Simulation summary

## Pb3C2Ge (space group P3m1), neutral Ge vacancy, 24-atom cell, from the pure elements
PET-OMAD-S (machine-learned potential) results
defect formation energy: -1.44 eV

## GeIn2Te4, point defect Cl_Te (6-fold site) in a sheet, 25% Cl
LDA results
remark: doubtful
WF: 4.56 eV

## alpha-NaH2N, point defect Na_i^0, 32-atom cell
PBE+D3(BJ) results
calculated max. energy gap near EF: 1.718 eV
calculated ε(lowest unoccupied) − ε(highest occupied): 0.000 eV

## HfZrS4 (space group P2/m, No. 10)
HSE06 results
calculated Eg (direct): 1.666 eV